Simulation summary

## Li2NbPO6 (space group R-3, No. 148)
hybrid DFT (HSE06) results
theoretical smallest direct gap: 4.942 eV

## Ge4SnSSe4 (space group R3m, No. 160), ε_[1-100] = +1.5%, uniaxial
DFT (PBEsol) results
theoretical smallest direct gap: 0.438 eV

## CaSiP2O8 (space group C2/m, No. 12)
WC results
theoretical smallest direct gap: 5.826 eV

## MgIn2SnO6 (space group R3, No. 146), ε_[1-100] = +0.5%, uniaxial
SCAN0 results
theoretical smallest direct gap: 4.555 eV

## K2MgCdAs2 (space group P-4m2, No. 115)
hybrid DFT (HSE06) results
theoretical smallest direct gap: 1.308 eV

## SnHgS2 (space group R3m)
hybrid DFT (HSE06) results
theoretical smallest direct gap: 1.344 eV

## Ba3HfZr2O9 (space group P-3m1, No. 164), shear strain of +1.12% between the [0001] and [11-20] directions
evGW0@r2SCAN results
theoretical smallest direct gap: 5.274 eV

## PdSeO4 (space group C2/c), +3.6% uniaxial strain along [100], other dimensions held
hybrid DFT (HSE06) results
theoretical smallest direct gap: 3.398 eV

## Ga2Al5As2Sb5 (space group R3m, No. 160), ε_[0001] = -1.2%, uniaxial
Hartree-Fock results
theoretical smallest direct gap: 6.132 eV

## ZnGeAs2 (space group Pna2_1, No. 33)
revPBE0 results
theoretical smallest direct gap: 1.783 eV
measured: ZnGeAs2 (chalcopyrite, I-42d): band gap 1.16 eV

## InPO2S2 (space group P1, No. 1)
DFT-LDA results
theoretical smallest direct gap: 2.647 eV

## ordered Zn0.5Hg0.5O (space group C2/c, No. 15), (001) biaxial strain, ε = -1.5%
LAK results
theoretical smallest direct gap: 1.359 eV